Computed values

When the boron-boron pair (B_N–B_N) in h-BN [P6_3/mmc, #194] (at the measured lattice, charge +1, spin 1/2, about Cs symmetry, nucleus: B with 3 N at 1.40 to 1.43 Å, 3.83 Å from the atom with the most spin) is calculated with DD-PBE0 on HSE06 geometries, the ¹¹B isotropic HFCC is -3.64 MHz, the axial part b of the boron-11 hyperfine tensor (where A∥ = a + 2b) is 0.63 MHz, the CQ(¹¹B) is 3.93 MHz and the Voronoi spin population of the atom is 0.000 electrons.